[optB88-vdW//r²SCAN+rVV10] (110) face of tungsten with a half monolayer of atomic oxygen adsorbed in threefold hollow positions (2×1 periodicity), reaction [C4H9S]* + MoCl5 → Cl* + [C4H9S]MoCl4 at a full inhibitor layer of butanethiol (bound by BuSH → C4H9S* + ½ H2; 5.3 per nm²), 1.70 nm² supercell (remark: not checked against measurements): reaction energy before product desorption, relative to the separated reactants = -1.42 eV, reaction energy from the separated reactants to the separated products = 0.18 eV
[rev-vdW-DF2//r²SCAN+rVV10] pristine Ru(0001), triisobutylaluminium adsorbed on a full inhibitor layer of aniline (bound by aniline → C6H6N* + ½ H2; 1.9 per nm²), less one molecule per cell,, 1.57 nm² supercell (remark: not checked against measurements): non-dissociative adsorption energy (negative if bound) = -1.92 eV
[optB88-vdW//r²SCAN+rVV10] bare (100) face of TiN, reaction Mo(CO)6 → Mo(CO)5* + CO* at a full inhibitor layer of acetylacetone (enol) (bound by Hacac → C5H7O2* + ½ H2; 3.4 per nm²), 1.78 nm² supercell (remark: not checked against measurements; its electronic state is in doubt): surface reaction barrier starting from the adsorbed state = 1.63 eV
[ωB97M-V//r²SCAN+rVV10] β-Si3N4(0001) with 6.0 OH and 6.0 NH per nm², carrying the product of O-H* + Mo(C6H6)2 → O-Mo(C6H6)(C6H6·H)*, reaction Mo(C6H6)(C6H6·H)* + H2 → MoH(C6H6)(C6H6·H)* + H* (with that H on an atom that held the fragment), 1.50 nm² supercell (remark: not checked against measurements; a higher saddle may lie on the way; a lower path may exist; the slab has a lower form): ΔE‡ relative to the separated reactants = 0.98 eV
[r²SCAN+rVV10] amorphous HfO2 film surface with an areal OH density of 6.7/nm², HfCl4 adsorbed on a full inhibitor layer of p-toluidine (bound by toluidine + OH* → C7H8N* + H2O; 4.2 per nm²), less one molecule per cell,, 1.19 nm² supercell (remark: not checked against measurements; includes a rearrangement of the surface; it binds more strongly between the inhibitors; one patch of a glass that a learned potential made): non-dissociative adsorption energy (negative if bound) = -0.90 eV
[transition-state theory on rev-vdW-DF2//r²SCAN+rVV10] amorphous SiO2 film surface with an areal OH density of 4.1/nm², reaction O-H* + RuO4 → O-RuO3(OH)* at a full inhibitor layer of (dimethylamino)dimethyl(octyl)silane (bound by SiMe2(nOct)(NMe2) + H* → SiC10H23* + C2H7N; 2.8 per nm²), cell footprint 1.45 nm², gas pressure set to 10 Pa (remark: not checked against measurements; an unconfirmed saddle; one patch of a glass that a learned potential made; the product can fall back, so it assumes a further step that takes 1 s; the slab has a lower form; with estimated vibrations): log10(net TOF / s⁻¹) at 150 °C, without competing reactions = -30.4, log10(net TOF / s⁻¹) at 250 °C, without competing reactions = -26.9, log10(net TOF / s⁻¹) at 350 °C, without competing reactions = -24.5
[optB88-vdW//r²SCAN+rVV10] bare cubic-phase TaN(100) with a distortion, reaction Mo(cht)(CO)3 → C10H7MoO3* + H* (by C-H scission, on the surface's metal atoms; Mo(cht)(CO)3 = tricarbonyl(cycloheptatriene)molybdenum), 1.54 nm² supercell (remark: r2SCAN+rVV10 missed its lab check on barriers; a structure isn't fully relaxed; its electronic state is in doubt; the ideal slab's distortion is peculiar to this cell): ΔE‡ relative to the separated reactants = -2.43 eV
[r²SCAN+rVV10] Si0.5Ge0.5(100)-(2×1), with one H on each dimer atom, reaction Ge-H* + RuO4 → Ge-(RuO4·H)*, 1.22 nm² cell (remark: this method missed its lab check on barriers; a lower, reacted state exists; one random arrangement of the alloy): surface reaction barrier starting from the adsorbed state = 0.09 eV
[transition-state theory on optB88-vdW//r²SCAN+rVV10] pristine Mo(110), (tert-butylimido)tris(dimethylamido)tantalum adsorbed on a full inhibitor layer of aniline (bound by aniline → C6H6N* + ½ H2; 2.6 per nm²), less one molecule per cell,, cell footprint 1.54 nm², gas pressure set to 10 Pa (remark: not checked against measurements; its electronic state is in doubt; with estimated vibrations): lg θeq for molecular adsorption at 250 °C, with no reactions considered = -4.9
[transition-state theory on optB88-vdW//r²SCAN+rVV10] pristine Cu(111), reaction HfCp(NMe2)3 → Hf(C5H5)(NMe2)2* + NMe2* (HfCp(NMe2)3 = (cyclopentadienyl)tris(dimethylamido)hafnium) at a full inhibitor layer of thiophene (bound by thiophene → C4H3S* + ½ H2; 4.7 per nm²), cell footprint 1.48 nm², gas pressure set to 10 Pa (remark: not checked against measurements; from a constrained structure, not a true saddle; the final products' energy is unknown; the inhibitors move aside, over an unknown barrier; with estimated vibrations): log10(net TOF / s⁻¹) at 150 °C, without competing reactions = -39.1, log10(net TOF / s⁻¹) at 250 °C, without competing reactions = -32.7, log10(net TOF / s⁻¹) at 350 °C, without competing reactions = -28.3
[r²SCAN+rVV10] pristine Co(0001), reaction Mo(PhEt)2 → Mo(PhEt)* + PhEt* (Mo(PhEt)2 = bis(ethylbenzene)molybdenum), 1.47 nm² supercell (remark: not checked against measurements; a structure isn't fully relaxed): reaction energy before product desorption, relative to the separated reactants = -3.21 eV
[transition-state theory on ωB97M-V//r²SCAN+rVV10] amorphous Al2O3 with 7.2 OH per nm², carrying the product of O-H* + MoCp2H2 → O-MoH2(C5H5)* + CpH, reaction MoH2(C5H5)* + H2 → MoH3* + CpH, 1.11 nm² cell, gas at 10 Pa (remark: not checked against measurements; a lower path may exist; a spin crossing wasn't calculated; one patch of a glass that a learned potential made; the slab has a lower form): kB T² d ln k/dT for the reaction from the adsorbed state at 250 °C = 1.74 eV, log10 of the rate constant from the adsorbed state in s⁻¹ at 250 °C = -6.9, log10 of the rate constant of the reverse reaction in s⁻¹ at 250 °C = 4.5, log10 of the forward rate per site in s⁻¹ at 250 °C, ignoring the reverse reaction = -14.1
[HSE06-D3(BJ)//r²SCAN+rVV10] w-CoO(0001) with a bridging OH density of 5.7 × 10¹⁴ cm⁻² (Co native oxide model), reaction O-[C3H9Si]* + Hf(NMe2)4 → O-Hf(NMe2)3* + [C3H9Si]NMe2 (Hf(NMe2)4 = tetrakis(dimethylamido)hafnium) at a full inhibitor layer of (dimethylamino)trimethylsilane (bound by SiMe3(NMe2) + H* → SiC3H9* + C2H7N; 2.8 per nm²), less one molecule per cell,, 1.40 nm² supercell (remark: not checked against measurements): ΔE‡ relative to the separated reactants = 0.29 eV, surface reaction barrier starting from the adsorbed state = 1.08 eV, reaction energy before product desorption, relative to the separated reactants = -0.08 eV, reaction energy from the separated reactants to the separated products = -0.55 eV